First-principles data

PbRu<sub>3</sub>O<sub>8</sub> (Immm, no. 71) by r2SCAN meta-GGA => bulk modulus B<sub>0</sub> 218 GPa
NbW<sub>3</sub>Mo<sub>2</sub> (Imma, no. 74) by r2SCAN meta-GGA => bulk modulus B<sub>0</sub> 279 GPa